| Formula | Space group | System | Functional | Remark | Result |
|---|---|---|---|---|---|
| NiCl2(10-14) | - | reaction Ni(CO)2* + 2 Cl* → Ni vacancy + NiCl2(CO)2(g) at a top Ni atom (originally bonded to 5 Cl), 1.44 nm² cell | HSE06-D3(BJ)//r²SCAN+rVV10 | not checked against measurements | desorption energy of the etch product 2.08 eV |
| gas-phase reaction TaI5 + H2O → TaI4(OH) + HI | - | - | transition-state theory on CCSD(T)//PBE0-D3(BJ) | not checked against measurements; the barrier from the reactants' complex may be much higher | log10 of the rate per molecule in s⁻¹ under 100 Pa of the co-reactant (200 °C) 0.3; log10 of the rate per molecule in s⁻¹ under 100 Pa of the co-reactant (300 °C) 0.7; log10 of the rate per molecule in s⁻¹ under 100 Pa of the co-reactant (400 °C) 1.0 |
| MoO2F2(ads) → MoO2F(ads) + F(ads) on the Mo(111) surface | - | - | harmonic transition-state theory on rev-vdW-DF2 | this method missed its lab check on barriers; no saddle, as the path falls straight to the products | log10 of the forward rate constant in s⁻¹ (200 °C) 10.2; log10 of the forward rate constant in s⁻¹ (300 °C) 10.7; log10 of the forward rate constant in s⁻¹ (400 °C) 11.0; log10 of the backward rate constant in s⁻¹ (300 °C, per site at unit coverages) 6.8; log10 of the reaction probability per collision from the gas (300 °C) 0.0 |
| Br-adsorbed Cu(111) (θ = 13.7 Br/nm², initially adsorbate-free surface) | - | reaction 1/2 Br2(g) → Br(surface), 0.66 nm² cell | r²SCAN+rVV10 | this method missed its lab check; a rebuilt layer, which a real surface needn't reach | mean reaction energy (from zero up to this coverage) -1.37 eV; mean reaction energy (from 9.1 per nm² up to this coverage) -0.93 eV |
| Si | - | zinc-tin pair (Zn_Si–Sn_Si), charge -1, spin 1/2, about C3v symmetry, nucleus: Si with 1 Zn at 2.33 Å and 3 Si at 2.33 to 2.35 Å, 3.83 Å from the atom with the most spin, mean of 3 alike | r²SCAN on HSE06 geometries | the isotropic part lacks core polarization | isotropic ²⁹Si hyperfine coupling a -10.9 MHz; axial ²⁹Si hyperfine coupling b (A∥ = a + 2b) -3.26 MHz |
| S-doped Ir Σ5 (210)[001] symmetric tilt grain boundary (fcc) | - | one solute atom per 0.83 nm² | RPBE | only its sign in r2SCAN was checked against measurements; the fracture surfaces are metastable | Rice-Wang change in the work of separation per solute atom (negative if embrittling) (solute left where the cleavage finds it) -2.53 eV |
| the gas-phase dissociative electron attachment e⁻ + GeS → Ge + S⁻ | - | - | CCSD(T)//ωB97X-D3(BJ) | not checked against measurements; an atom's spin-orbit lowering may be too small | thermochemical threshold energy at 0 K 3.56 eV |
| the reaction Ru(cyclo[CCHCHCHCH])(Cp)* → Ru(Cp)* + cyclo[CCHCHCHCH]* on Al-terminated RuAl(100) | - | - | rev-vdW-DF2 | - | Ru-C distance in the transition state (breaking bond) 3.15 Å; magnitude of the transition state's imaginary frequency (rigid slab) 100 cm-1; net Bader charge on the adsorbate in the transition state -2.68 e; zero-point correction to the forward barrier -0.04 eV |
| antiperovskite Ni3InN | - | r2SCAN structure | r²SCAN+SOC + Boltzmann transport with a constant mean free path | not checked against measurements | transverse orbital magnetoresistance Δρ/ρ (averaged over three axes, with field times mean free path at 100 T nm) 0.81 %; transverse orbital magnetoresistance Δρ/ρ (averaged over three axes, with field times mean free path at 1000 T nm) 55 %; longitudinal orbital magnetoresistance Δρ/ρ (averaged over three axes, with field times mean free path at 100 T nm) 0.26 %; longitudinal orbital magnetoresistance Δρ/ρ (averaged over three axes, with field times mean free path at 1000 T nm) 5.6 % |
| a-Ga-Zn-O (cation ratio Ga:Zn = 5:1) | - | Ga atom (neighbours O at 1.90, 1.90, 1.97 and 2.09 Å; H at 1.56 Å; nearest metal Ga at 2.92 Å; 1.56 Å from the defect) at interstitial H (charge -1; as H on metal; nearest metals Ga at 1.6 Å, Ga at 2.5 Å, Ga at 2.8 Å, Ga at 3.0 Å and Ga at 3.3 Å) | LAK ΔSCF on r²SCAN geometries | not checked against measurements; a learned potential made the glass; usually not the lowest form at this charge; without the cell's charged background, about 0.2 eV higher per unit of positive charge | core-level Ga 2p binding-energy shift (relative to its element's mean in the defect-free film) -0.66 eV |
| a-Si3N4 with 4.3 NH2/nm² and 4.3 NH/nm² | - | reaction [C6H4N3]* + MoCl5 → Cl* + [C6H4N3]MoCl4 at a full inhibitor layer of benzotriazole (bound by benzotriazole + NH2* → C6H4N3* + NH3; 3.4 per nm²), less one molecule per cell,, 1.16 nm² cell, gas at 10 Pa | transition-state theory on optB88-vdW//r²SCAN+rVV10 | not checked against measurements; its edge-sharing tetrahedra may be unusually reactive; one patch of a glass that a learned potential made; the slab has a lower form; with estimated vibrations | log10 of the net rate per site in s⁻¹, ignoring competing reactions (250 °C) 1.4; log10 of the net rate per site in s⁻¹, ignoring competing reactions (400 °C) 0.8; log10 of the net rate per site in s⁻¹, ignoring competing reactions (550 °C) 0.3 |
| TiAl | #123 | O at a vacancy trap on the Al sublattice | r2SCAN meta-GGA | not checked against measurements; run without spin, though r2SCAN would give the crystal moments | log10 of the vacancies per host atom needed to trap half of the O (100 °C) -20.8; log10 of the vacancies per host atom needed to trap half of the O (400 °C) -12.0; log10 of the vacancies per host atom needed to trap half of the O (800 °C) -7.9 |
| the gas-phase dissociative ionization e⁻ + SiMe3(OCH2CF3) → SiMe2(OCH2CF3)⁺ (rearranged) + CH3 + 2 e⁻ | - | - | PBE0-D3(BJ)//ωB97X-D3(BJ) | not checked against measurements | thermochemical threshold energy at 0 K 9.87 eV |
| an isolated pair of neutral Be and Co atoms | - | lowest electronic state found, relative to the separate atoms | scalar-relativistic ωB97M-V | not checked against measurements | interaction energy (1.4 Å apart) 1.851 eV; interaction energy (1.5 Å apart) 0.928 eV; interaction energy (1.6 Å apart) 0.414 eV |
| SiCl2CH3* dissociation to CH3* and SiCl2* on the silicon-terminated (021) surface of C49-phase TiSi2 (a < c < b setting) | - | - | RPBE//rev-vdW-DF2 | - | activation barrier from the adsorbed reactant 1.32 eV |
| decomposition of adsorbed BO to adsorbed atomic B and O on silicon-terminated PtSi(011) (b < a < c axis convention) | - | - | harmonic transition-state theory on RPBE//rev-vdW-DF2 | - | log10 of the forward rate constant in s⁻¹ (200 °C) -12.4; log10 of the forward rate constant in s⁻¹ (300 °C) -7.9; log10 of the forward rate constant in s⁻¹ (400 °C) -4.8 |